An O atom (bonded to 2 Ga and 2 Zn; 2.62 Å from the defect) at an O vacancy (charge +2; the missing O was bonded to 3 Ga and 1 Zn; nearest metals Ga at 2.4 Å, Ga at 2.4 Å, Ga at 2.5 Å, Zn at 2.7 Å and Zn at 3.0 Å) in a-GaZnO (Ga:Zn = 2:1) was studied in HSE06 on r²SCAN geometries (remark: such values missed their lab check; a learned potential made the glass; includes a lasting rearrangement of the glass), where its oxygen-17 quadrupolar coupling C_Q equals 4.87 MHz. Within r²SCAN, an O atom (bonded to 3 In; 2.07 Å from the defect) at interstitial H (charge -1; as a hydroxyl; nearest metals In at 2.6 Å, Zn at 2.8 Å, In at 2.8 Å, In at 2.9 Å and In at 3.0 Å) in amorphous In-Ga-Zn oxide (In:Ga:Zn = 3:1:1) (remark: such values missed their lab check; a learned potential made the glass; it may ionize in a larger cell; metals trap two of the electrons, and in HSE06 such forms are almost never as stable as charge +1; includes a lasting rearrangement of the glass) is found to have an oxygen-17 quadrupolar coupling C_Q of 3.43 MHz and an electric-field-gradient (EFG) asymmetry η of 0.31. An O atom (bonded to 2 Ga and 1 Zn at 1.83 to 1.98 Å) in a-GaZnO (Ga:Zn = 5:1) (quenched, defect-free, sample ID 5) was studied in HSE06 on r²SCAN geometries (remark: such values missed their lab check; a learned potential made the glass), where its oxygen-17 quadrupolar coupling C_Q equals 5.64 MHz. Within HSE06 on r²SCAN geometries, an O atom (bonded to 1 In and 3 Zn; 2.98 Å from the defect) at an O vacancy holding two H (charge 0; as two H on metals; the missing O was bonded to 2 In and 2 Zn; nearest metals Zn at 1.9 Å, In at 2.4 Å, Zn at 2.6 Å, In at 2.8 Å and Zn at 3.0 Å) in amorphous In-Zn oxide (In:Zn = 1:2) (remark: such values missed their lab check; a learned potential made the glass) is found to have an oxygen-17 quadrupolar coupling C_Q of -3.71 MHz. An O atom (bonded to 1 In and 2 Ga at 1.83 to 2.16 Å) in a-InGaO (In:Ga = 2:1) (quenched, defect-free, sample ID 7) was studied in r²SCAN (remark: such values missed their lab check; a learned potential made the glass), where its oxygen-17 quadrupolar coupling C_Q equals 2.21 MHz and its electric-field-gradient (EFG) asymmetry η equals 0.44. Within r²SCAN, an O atom (neighbours Ga at 1.90 Å (which has 4 O), Zn at 1.96 Å (4 O), Ga at 1.97 Å (4 O), Zn at 2.12 Å (5 O); 3.67 Å from the defect) at interstitial H (charge -1; as H on metal; nearest metals Zn at 1.6 Å, Ga at 1.7 Å, Zn at 3.0 Å, Ga at 3.2 Å and In at 3.3 Å) in amorphous InGaZnO4 (cooled at 3 K/ps) (remark: such values missed their lab check; a learned potential made the glass; usually not the lowest form at this charge) is found to have an oxygen-17 quadrupolar coupling C_Q of 2.35 MHz and an electric-field-gradient (EFG) asymmetry η of 0.16. An O atom (bonded to 2 Ga and 1 Zn at 1.81 to 1.95 Å) (the lower in coupling of 2 such) in a-GaZnO (Ga:Zn = 1:1) (quenched, defect-free, sample ID 4) was studied in r²SCAN (remark: such values missed their lab check; a learned potential made the glass; the sign means little, as η is near 1), where its oxygen-17 quadrupolar coupling C_Q equals -4.47 MHz and its electric-field-gradient (EFG) asymmetry η equals 0.92. An O atom (bonded to 4 Zn; 3.34 Å from the defect) at an O vacancy (charge +2; the missing O was bonded to 3 In and 1 Zn; nearest metals Zn at 2.1 Å, In at 2.4 Å, In at 2.5 Å, In at 3.0 Å and Zn at 3.7 Å) in a-InZnO (In:Zn = 2:1) was studied in r²SCAN (remark: such values missed their lab check; a learned potential made the glass; includes a lasting rearrangement of the glass), where its oxygen-17 quadrupolar coupling C_Q equals 1.72 MHz and its electric-field-gradient (EFG) asymmetry η equals 0.77.